{"compound": "bare W(110)", "system": "F atom (bonded to B, and to W of the surface; one of 3 alike) of intact adsorbed BF3, coverage 0.88 per nm²", "method": "r2SCAN ΔSCF on r2SCAN+rVV10 geometries", "remark": "its lab check passed, but had no case like this", "F 1s core-level binding energy relative to EF (calibrated against one experimental peak) [eV]": 686.11}
{"compound": "clean β-Si3N4(0001) surface", "system": "F atom (in BF2; bonded to B, and to Si of the surface) of reacted BF3 (split into BF2 (on N and Si) and F (on Si)), surface coverage 0.67 nm⁻²", "method": "r2SCAN ΔSCF on r2SCAN+rVV10 geometries", "remark": "its lab check passed, but had no case like this; the surface is metastable, as it has a lower form; other products may be lower", "binding energy Eb of the fluorine 1s level with respect to the vacuum level of the surface without adsorbates (calibrated to one measured line) [eV]": 694.75}
{"compound": "Cl-terminated Si(111) (one Cl per top-layer Si atom)", "system": "F atom (bonded to Si of the surface; F-surface Si 1.60 Å) of reacted F2 (split into 2 × F (on Si)), surface coverage 0.87 nm⁻²", "method": "HSE06 ΔSCF on r2SCAN+rVV10 geometries", "remark": "other products may be lower", "binding energy Eb of the fluorine 1s level with respect to the vacuum level of the surface without adsorbates (calibrated to one measured line) [eV]": 690.38}
{"compound": "clean α-Al2O3(0001) slab", "system": "F atom (bonded to C, and to Al of the surface) of intact adsorbed CH3F, surface coverage 0.73 nm⁻²", "method": "HSE06 ΔSCF on r2SCAN+rVV10 geometries", "remark": "its lab check passed, but had no case like this; less sure, as electrons probably drifted into a level that the hole pulls down", "binding energy Eb of the fluorine 1s level with respect to the vacuum level of the surface without adsorbates (calibrated to one measured line) [eV]": 693.96}
{"compound": "clean rutile TiO2(110)", "system": "F atom (in F4Mo; bonded to Mo, and to Ti of the surface) of reacted MoF6 (split into F4MoO (with O from the slab, on O and Ti) and 2 × F (on Ti)), surface coverage 0.87 nm⁻²", "method": "PBEsol ΔSCF on r2SCAN+rVV10 geometries", "remark": "its lab check passed, but had no case like this; other products may be lower", "binding energy Eb of the fluorine 1s level with respect to the vacuum level of the surface without adsorbates (calibrated to one measured line) [eV]": 690.34}
{"compound": "(0001)-oriented AlN with three-quarters of a monolayer of fluorine atoms, referenced to the topmost aluminum layer", "system": "surface F atom (bonded to Al; 0.1 Å below the adsorbate-free surface's top heavy atom; F-Al 1.66 Å; one of 3 alike) beside intact adsorbed SiMe3Cl, surface coverage 1.00 nm⁻²", "method": "r2SCAN ΔSCF on r2SCAN+rVV10 geometries", "remark": "its lab check passed, but had no case like this; the slab has an unscreened polarization field; the slab's own field lowers the top's lines by roughly 0.55 eV against the substrate's; at best metastable, as a reacted form is lower; a bond of the surface opens", "binding energy Eb of the fluorine 1s level with respect to the vacuum level of the surface without adsorbates (calibrated to one measured line) [eV]": 690.19}
{"compound": "bare (-111) surface of monoclinic ZrO2", "system": "F atom (bonded to Cl, and to Zr of the surface; one of 2 alike) of intact adsorbed ClF3, surface coverage 0.75 nm⁻²", "method": "HSE06 ΔSCF on r2SCAN+rVV10 geometries", "remark": "its lab check passed, but had no case like this; at best metastable, as a reacted form is lower; less sure, as electrons probably drifted into a level that the hole pulls down", "binding energy Eb of the fluorine 1s level with respect to the vacuum level of the surface without adsorbates (calibrated to one measured line) [eV]": 689.81}
{"compound": "fluorinated m-HfO2(-111) at a coverage of 18.3 F atoms nm⁻²", "system": "surface F atom (bonded to Hf; 0.5 Å below the adsorbate-free surface's top heavy atom) beside intact adsorbed XeF2, surface coverage 0.76 nm⁻²", "method": "HSE06 ΔSCF on r2SCAN+rVV10 geometries", "remark": "its lab check passed, but had no case like this; the surface is metastable, as it has a lower form; a bond of the surface opens", "binding energy Eb of the fluorine 1s level with respect to the vacuum level of the surface without adsorbates (calibrated to one measured line) [eV]": 691.15}
{"compound": "Ru(0001), with a quarter layer of O in hcp hollows (2×2)", "system": "F atom (bonded to C) of intact adsorbed CH2F2, coverage 0.99 per nm²", "method": "r2SCAN ΔSCF on r2SCAN+rVV10 geometries", "remark": "its lab check passed, but had no case like this", "F 1s core-level binding energy relative to EF (calibrated against one experimental peak) [eV]": 687.57}
{"compound": "clean β-Ga2O3(010) surface", "system": "F atom (in F4Mo; bonded to Mo; F-Mo 1.82 Å) of reacted MoF6 (split into F4Mo (on Ga and O) and 2 × F (on Ga)), surface coverage 0.73 nm⁻²", "method": "PBEsol ΔSCF on r2SCAN+rVV10 geometries", "remark": "its lab check passed, but had no case like this; the surface is metastable, as it has a lower form; other products may be lower; less sure, as electrons probably drifted into a level that the hole pulls down", "binding energy Eb of the fluorine 1s level with respect to the vacuum level of the surface without adsorbates (calibrated to one measured line) [eV]": 691.45}
{"compound": "HfO2/SiO2/Si0.75Ge0.25(001) (channel strained to Si)", "system": "added F atom (bonded to 1 Si at 1.61 Å; 0.7 Å into the amorphous SiO2 from the Si0.75Ge0.25/SiO2 interface at the channel's lower face) at a Si dangling bond (backed by two Ge and one Si) with added F (charge 0; at the Si0.75Ge0.25/SiO2 interface at the channel's lower face) in a stack", "method": "r2SCAN ΔSCF on HSE06 geometries", "remark": "atoms' shifts narrowly missed their lab check; one small model of the interface; the alloy is an ordered stand-in", "F 1s line position on the binding-energy scale (Si0.75Ge0.25 VBM at zero, calibrated to one measured line) [eV]": 685.75}
{"compound": "bare GaN(10-10)", "system": "F atom (in F3S; bonded to S; F-S 1.67 Å) of reacted SF6 (split into F3S (on N), F (on N) and 2 × F (on Ga)), coverage 1.01 per nm²", "method": "r2SCAN ΔSCF on r2SCAN+rVV10 geometries", "remark": "its lab check passed, but had no case like this; other products may be lower", "binding energy Eb of the fluorine 1s level with respect to the vacuum level of the surface without adsorbates (calibrated to one measured line) [eV]": 689.77}
{"compound": "bare InP(110)", "system": "F atom (bonded to P of the surface; one of 2 alike) of reacted NF3 (split into N (on In and P), 2 × F (on P) and F (on In)), coverage 0.68 per nm²", "method": "HSE06 ΔSCF on r2SCAN+rVV10 geometries", "remark": "its lab check passed, but had no case like this; other products may be lower", "binding energy Eb of the fluorine 1s level with respect to the vacuum level of the surface without adsorbates (calibrated to one measured line) [eV]": 690.87}
{"compound": "bare C54-TiSi2(001)", "system": "F atom (bonded to Si and Ti of the surface) of reacted SF4 (split into S (on Si and Ti), 3 × F (on Ti) and F (on Si and Ti)), coverage 0.64 per nm²", "method": "r2SCAN ΔSCF on r2SCAN+rVV10 geometries", "remark": "its lab check passed, but had no case like this; the thin slab distorts; the surface is metastable, as it has a lower form; other products may be lower", "F 1s core-level binding energy relative to EF (calibrated against one experimental peak) [eV]": 685.16}
{"compound": "fluorinated wurtzite ZnO(10-10), with 11.9 F per nm²", "system": "F atom (bonded to 2 Zn of the surface) of reacted ClF3 (split into ClF2 (on O and Zn) and F (on Zn)), coverage 0.75 per nm²", "method": "HSE06 ΔSCF on r2SCAN+rVV10 geometries", "remark": "its lab check passed, but had no case like this; the surface is metastable, as it has a lower form; other products may be lower", "binding energy Eb of the fluorine 1s level with respect to the vacuum level of the surface without adsorbates (calibrated to one measured line) [eV]": 691.29}
{"compound": "MgO(111) (hydroxylated, bridging OH: 13.1 nm⁻²)", "system": "F atom (in F5W; bonded to W; accepting 2 H bonds from O; one of 5 alike) of reacted WF6 (split into F5OW (with O from the slab, with no bond to the surface) and F (on Mg)), surface coverage 1.09 nm⁻²", "method": "r2SCAN ΔSCF on r2SCAN+rVV10 geometries", "remark": "its lab check passed, but had no case like this; other products may be lower", "binding energy Eb of the fluorine 1s level with respect to the vacuum level of the surface without adsorbates (calibrated to one measured line) [eV]": 687.94}